Crystal  Case  Method  Remark  Result
a free-standing (10-10) film of 2 cation layers cut from hexagonal (P-3m1) La2O3  indexed on a 3.9 × 3.9 × 6.1 Å cell, bare  r2SCAN+rVV10  not checked against measurements; it may have no barrier to the lower form; only metastable; the k-mesh can miss a band edge  χ (bulk CBM, two-surface average) 1.68 eV
freestanding HfO2 membrane with (210) faces and 5 cation layers, derived from the antipolar orthorhombic Pbca polymorph  indexed with a = 10.0 Å, b = 5.2 Å, c = 5.0 Å, no adsorbates  r2SCAN+rVV10  not checked against measurements; the k-mesh can miss a band edge  electron affinity Eea of the termination with the higher vacuum energy, using the bulk conduction band edge 1.57 eV; depth of the bulk conduction band minimum below vacuum on the lower-vacuum-level side 1.48 eV
unsupported 16-cation-layer Hf0.5Zr0.5O2 (110) slab cleaved from the monoclinic P21/c phase  bare, with alternating planes of hafnium and zirconium  one-shot HSE06 on r2SCAN+rVV10 orbitals and geometries  not checked against measurements; the k-mesh can miss a band edge  electron affinity Eea of the termination with the higher vacuum energy, using the bulk conduction band edge 1.47 eV; depth of the bulk conduction band minimum below vacuum on the lower-vacuum-level side 1.30 eV
isolated slab of 5 cation layers cleaved from bulk Fm-3m fluorite CeO2 parallel to (111)  each surface carrying 1 added NH3 per 51 Å²  one-shot HSE06 on r2SCAN+rVV10 orbitals and geometries  not checked against measurements; sensitive to the arrangement of H; one-shot gaps come out too wide in this compound; the k-mesh can miss a band edge  electron affinity averaged over both surfaces 1.52 eV; theoretical bandgap (counting any surface states) 4.40 eV
a free-standing (010) film of 6 cation layers cut from monoclinic (P21/c) ZrO2  at +1.5% biaxial strain, bare  one-shot HSE06 on r2SCAN+rVV10 orbitals and geometries  not checked against measurements; the k-mesh can miss a band edge  χ (bulk CBM, two-surface average) 3.39 eV
a free-standing (001) film of 5 cation layers cut from α-PbO2-type (Pbcn) GeO2  indexed on a 4.3 × 5.3 × 4.8 Å cell, bare  r2SCAN+rVV10  not checked against measurements; the k-mesh can miss a band edge  χ (bulk CBM, two-surface average) 6.28 eV
isolated slab of 10 cation layers cleaved from bulk rutile TiO2 (P42/mnm) along the (001) plane  biaxially strained by -2%, no adsorbates  r2SCAN+rVV10  not checked against measurements; the k-mesh can miss a band edge  electron affinity Eea of the termination with the higher vacuum energy, using the bulk conduction band edge 3.83 eV; depth of the bulk conduction band minimum below vacuum on the lower-vacuum-level side 3.82 eV
a free-standing (10-10) film of 6 cation layers cut from wurtzite (P63mc) ZnO  2×1 cell, with 1 × (3 O replaced by 2 N) on each face per 34 Å² cell  one-shot HSE06 on r2SCAN+rVV10 orbitals and geometries  not checked against measurements; the k-mesh can miss a band edge  χ (bulk CBM, two-surface average) 4.16 eV